## SnPbSi4Ge6 in Pm
DFT (r2SCAN) results
density of states within about 0.4 eV of the Fermi level: 0.038 states/eV per atom

## Hf₃S₂Se₂Te₂, neutral hafnium vacancy (V_Hf) (next to 1 S, 3 Se and 2 Te) in a sheet, 27-atom supercell
DFT (r2SCAN) results
density of states within about 0.4 eV of the Fermi level: 0.235 states/eV per atom

## trigonal ZrTi₂N₃ in No. 164, tantalum substituting for zirconium (Ta_Zr), 1 out of 4
DFT (r2SCAN) results
density of states within about 0.4 eV of the Fermi level: 0.382 states/eV per atom

## orthorhombic NbWSSe₃ in No. 25
GFN1-xTB (tight binding) results
remark: doubtful: the cells may differ in a second way, such as a distortion that only some of them made, so their differences needn't come from the stated change
density of states within about 0.4 eV of the Fermi level: 0.551 states/eV per atom

## monoclinic NbVW₂ in No. 10, rhenium substituting for tungsten (Re_W) (next to 4 V and 4 W), x_Re = 25%
DFT (PBEsol) results
density of states within about 0.4 eV of the Fermi level: 0.637 states/eV per atom

## VTiCN in R3m, Sn substituting for Ti, 25% Sn
DFT (PBEsol) results
density of states within about 0.4 eV of the Fermi level: 0.480 states/eV per atom

## trigonal Al₂Cu in No. 164, cobalt substituting for copper (Co_Cu), 1 out of 9
DFT (r2SCAN) results
remark: doubtful
density of states within about 0.4 eV of the Fermi level: 0.283 states/eV per atom

## trigonal NbWS₂Se₂ in No. 156
GFN1-xTB (tight binding) results
density of states within about 0.4 eV of the Fermi level: 0.522 states/eV per atom
elastic constant C11: 139.0 GPa
elastic constant C12: 34.17 GPa
elastic constant C13: 16.19 GPa
elastic constant C33: 93.34 GPa
elastic constant C44: -2.91 GPa

## hexagonal Ba₃ZrRu₂O₉ in No. 194, neutral ruthenium vacancy (V_Ru), 30-atom supercell
DFT (PBEsol) results
density of states within about 0.4 eV of the Fermi level: 0.533 states/eV per atom

## NbWSe4 in P-6m2, Sc substituting for W, 1 in 4
DFT (PBEsol) results
remark: doubtful
density of states within about 0.4 eV of the Fermi level: 0.640 states/eV per atom

## rhombohedral CrVO₃ in No. 161, cadmium substituting for vanadium (Cd_V), 1 out of 8
DFT (PBEsol) results
density of states within about 0.4 eV of the Fermi level: 0.420 states/eV per atom
spin polarisation near the Fermi level: -85.85 %
net spin moment of the cell: 11 μB
largest spin moment on one atom: 2.107 μB

## VWTa2Ge2Si6 in I4mm
DFT-LDA results
density of states within about 0.4 eV of the Fermi level: 0.295 states/eV per atom